Simulation summary

Compound  Space group  Case  Theory  Remark  Result
m-HfO2  -  La_{Hf}-Nb_{Hf} associate, charge +2, spin 1, about C1 symmetry, nucleus: Nb with 7 O at 1.87 to 2.27 Å, part of the defect, 7.77 Å from the atom with the most spin  HSE  transition-metal guests' couplings missed their lab check  ⁹³Nb principal hyperfine coupling constant of smallest magnitude 0.12 MHz; intermediate-magnitude ⁹³Nb A-tensor eigenvalue -0.16 MHz; ⁹³Nb principal hyperfine coupling constant of largest magnitude -0.23 MHz; core-polarization contribution to the ⁹³Nb isotropic hyperfine coupling constant 0.00 MHz
polar o-HfO2 with 6.25% of the cations replaced by Ag and 4.69% of the O sites left vacant as compensation  -  stress-free, one Hf30Ag2O61 SQS, most favourable unconstrained ferroelectric reversal path identified in a cell of 32 f.u.  HSE06 on r2SCAN+rVV10 geometries  not checked against measurements  switching barrier Eb 13.2 meV per formula unit
IrSi  Pnma  Au_{Si} defect  RPBE on r2SCAN geometries  not checked against measurements  solution energy of Au relative to bulk Au and bulk Si 3.22 eV
A-La2O3  -  Fe_{La} defect, charge 0, spin 5/2, about C3v symmetry, nucleus: Fe with 4 O at 1.90 to 1.93 Å, part of the defect and with the most spin  PBEsol on HSE06 geometries  transition-metal guests' couplings missed their lab check; the orbital term is left out, and may be large  A_iso(⁵⁷Fe) -11.1 MHz; ⁵⁷Fe dipolar hyperfine parameter A_dip (A∥ = A_iso + 2A_dip) 0.04 MHz